1. Co5Ga8 in P4/mmm, wavelength: 555, thickness: 10: r2SCAN meta-GGA CIELAB b* 0.0, C* 4, flat-surface absorptance averaged over the solar spectrum 48 %, visible light transmission (VLT) at 10 nm film thickness 39 %, bandwidth of hyperbolic dispersion 0.00 eV, reflectance difference between polarizations at 555 nm 2 points
2. Y2Hg9Ge4F24 in P-1: r²SCAN+D4 CIELAB b* 10, lowest of the three principal plasma energies 0.00 eV, median-to-maximum ratio of the plasma frequencies along the three principal axes 1, flat-surface absorptance averaged over the solar spectrum 48 %, LSPR quality factor −ε′/ε″ (λ = 633 nm) 1.00, reflectivity at 633 nm 49 %
3. Cu3Ge15O26 in Pm, wavelength: 555, thickness: 200: r2SCAN meta-GGA CIELAB b* 0.0, C* 9, flat-surface absorptance averaged over the solar spectrum 75 %, visible light transmission (VLT) at 200 nm film thickness 4 %, bandwidth of hyperbolic dispersion 0.02 eV, reflectance difference between polarizations at 555 nm 13 points
4. CeTiN2 in Pnma, wavelength: 5000, thickness: 10: r2SCAN meta-GGA CIELAB b* 0.0, C* 4, flat-surface absorptance averaged over the solar spectrum 55 %, visible light transmission (VLT) at 10 nm film thickness 47 %, bandwidth of hyperbolic dispersion 0.00 eV, reflectance difference between polarizations at 5000 nm 5 points
5. intermetallic Ni₂RhIr₂ in C2/m, no. 12, wavelength: 633, thickness: 10: r²SCAN+rVV10 CIELAB b* 1, C* 1, flat-surface absorptance averaged over the solar spectrum 23 %, visible light transmission (VLT) at 10 nm film thickness 11 %, bandwidth of hyperbolic dispersion 0.00 eV, reflectance difference between polarizations at 633 nm 1 points
6. intermetallic Li₅Sn₂Bi in P4/nmm, no. 129, wavelength: 1550, thickness: 10: r2SCAN meta-GGA CIELAB b* 5, C* 5, flat-surface absorptance averaged over the solar spectrum 39 %, visible light transmission (VLT) at 10 nm film thickness 30 %, bandwidth of hyperbolic dispersion 0.18 eV, reflectance difference between polarizations at 1550 nm 33 points
7. NbIn4S2 in P-3m1, wavelength: 633, thickness: 10: r²SCAN+rVV10 CIELAB b* 4, C* 4, flat-surface absorptance averaged over the solar spectrum 20 %, visible light transmission (VLT) at 10 nm film thickness 25 %, bandwidth of hyperbolic dispersion 0.00 eV, reflectance difference between polarizations at 633 nm 4 points
8. WRe₈C (tungsten rhenium carbide) in Pmn2₁, no. 31, wavelength: 633, thickness: 10: r2SCAN meta-GGA CIELAB b* 0.0, C* 1, flat-surface absorptance averaged over the solar spectrum 38 %, visible light transmission (VLT) at 10 nm film thickness 19 %, bandwidth of hyperbolic dispersion 0.00 eV, reflectance difference between polarizations at 633 nm 11 points
9. MnCd2In4Pb2 in C2/m, wavelength: 633, thickness: 10: r2SCAN meta-GGA CIELAB b* 2, C* 2, flat-surface absorptance averaged over the solar spectrum 20 %, visible light transmission (VLT) at 10 nm film thickness 17 %, bandwidth of hyperbolic dispersion 0.00 eV, reflectance difference between polarizations at 633 nm 4 points
10. intermetallic Li₂PtIn in F-43m, no. 216, wavelength: 633, thickness: 10: DFT (PBEsol) CIELAB b* 20, C* 20, flat-surface absorptance averaged over the solar spectrum 23 %, visible light transmission (VLT) at 10 nm film thickness 52 %, bandwidth of hyperbolic dispersion 0.00 eV, reflectance difference between polarizations at 633 nm 0 points
11. Y₄BiTiTe₄ (yttrium bismuth titanium telluride) in I4/m, no. 87, wavelength: 633, thickness: 10: r2SCAN meta-GGA CIELAB b* -8, C* 8, flat-surface absorptance averaged over the solar spectrum 56 %, visible light transmission (VLT) at 10 nm film thickness 61 %, spectrally averaged (400–700 nm) volume-normalised absorption of a small nanosphere in water 14.4 μm² per μm³, spectrally averaged (700–1350 nm) volume-normalised absorption of a small nanosphere in water 16.9 μm² per μm³